[detailed balance with unit sticking on RPBE//rev-vdW-DF2] adsorbed MoO2F2 on Mo(321) (remark: the same calculation in rev-vdW-DF2 missed its lab check on binding energies; some starts fell apart, so it may be short-lived): log10 of the desorption rate constant in s⁻¹ at 200 °C = -17.0, log10 of the desorption rate constant in s⁻¹ at 300 °C = -10.8, log10 of the desorption rate constant in s⁻¹ at 400 °C = -6.5
[detailed balance with unit sticking on optB88-vdW//rev-vdW-DF2] adsorbed SiCl2(CH3)2 on Ru(0001) (remark: the same calculation in rev-vdW-DF2 missed its lab check on binding energies): log10 of the desorption rate constant in s⁻¹ at 200 °C = 8.8, log10 of the desorption rate constant in s⁻¹ at 300 °C = 10.0, log10 of the desorption rate constant in s⁻¹ at 400 °C = 10.9
[detailed balance with unit sticking on rev-vdW-DF2] MoF4 on a tetragonal MoSi2(110) surface terminated by both Mo and Si atoms (remark: this method missed its lab check on binding energies): log10 of the desorption rate constant in s⁻¹ at 200 °C = -23.2, log10 of the desorption rate constant in s⁻¹ at 300 °C = -15.9, log10 of the desorption rate constant in s⁻¹ at 400 °C = -10.8